DFT results

r²SCANh gives HfGeO4 (Cmcm) a high-frequency dielectric constant of 3.48, a lowest optical phonon frequency at Γ of 80 cm^-1 and a top of the phonon spectrum at Γ with the LO–TO correction applied of 952 cm^-1.
HSEsol gives TiYBaN3 (#15) a high-frequency dielectric constant of 7.16, a lowest optical phonon frequency at Γ of 64 cm^-1 and a top of the phonon spectrum at Γ with the LO–TO correction applied of 835 cm^-1.
hybrid DFT (HSE06) gives Sb4B2O9 (#4) a high-frequency dielectric constant of 2.58, a lowest optical phonon frequency at Γ of 7 cm^-1 and a top of the phonon spectrum at Γ with the LO–TO correction applied of 1498 cm^-1.
DFT (r2SCAN) gives NbO(PO4) (Pna21) a high-frequency dielectric constant of 3.32, a lowest optical phonon frequency at Γ of 21 cm^-1, a top of the phonon spectrum at Γ with the LO–TO correction applied of 1158 cm^-1 and a mean polar phonon frequency of 58 cm^-1.
r²SCANh predicts that AlCsO2 (#227) has a high-frequency dielectric constant of 3.01, a lowest optical phonon frequency at Γ of 73 cm^-1 and a top of the phonon spectrum at Γ with the LO–TO correction applied of 934 cm^-1.
r²SCANh predicts that GaLuO3 (#14) has a high-frequency dielectric constant of 3.41, a lowest optical phonon frequency at Γ of 55 cm^-1 and a top of the phonon spectrum at Γ with the LO–TO correction applied of 814 cm^-1.
DFT (PBEsol) predicts that CuBe2BS4 (Pmn21) has a high-frequency dielectric constant of 6.79, a lowest optical phonon frequency at Γ of 97 cm^-1, a top of the phonon spectrum at Γ with the LO–TO correction applied of 713 cm^-1 and a mean polar phonon frequency of 569 cm^-1.
r²SCANh gives InO (#139) a high-frequency dielectric constant of 4.83, a lowest optical phonon frequency at Γ of 139 cm^-1 and a top of the phonon spectrum at Γ with the LO–TO correction applied of 539 cm^-1.